With r2SCAN meta-GGA, we obtain for neutral Hf_Ge (site 2 of 2) in orthorhombic HfSnGe2O8 in Cmm2, #35 (simulation box of 24 atoms) a calculated largest spacing between adjacent energy levels near the Fermi level of 3.084 eV and a calculated E_LUMO − E_HOMO of 3.084 eV.
Calculations on the (001) surface of orthorhombic Ta-Mo compound TaMo2 in Cmcm, #63 (film thickness 11.2 Å) with GGA-PBEsol yield a work function φ of 4.6 eV.
With MEAM (force field), we obtain for the (0001) surface of dhcp Co in P63/mmc (6.0 Å film) a surface energy σ of 2.1 J/m². When Co (phase not stated) is measured, the mean surface energy is 2.282 J/m² (high temperature, printed temperature unit doubtful).
With WC, we obtain for cubic ordered Mg2Si0.25Ge0.75 in Pm-3m, #221 a bulk modulus of 56 GPa.